- am-InGaZnO$_4$, In atom (with a share of the trapped electrons; neighbours O at 2.18, 2.19, 2.33, 2.35 and 2.49 Å; nearest metal In at 2.94 Å; 5.32 Å from the defect) at interstitial H (charge -1; as a hydroxyl; nearest metals Zn at 2.3 Å, Ga at 2.4 Å, Zn at 2.6 Å, Ga at 2.7 Å and Zn at 2.7 Å): r²SCAN (remark: a learned potential made the glass; the structure isn't a minimum in HSE06; it may ionize in a larger cell; metals trap two of the electrons, and in HSE06 such forms are almost never as stable as charge +1; includes a lasting rearrangement of the glass) n$_s$(defect) − n$_s$(no defect) within the same atom's sphere 0.10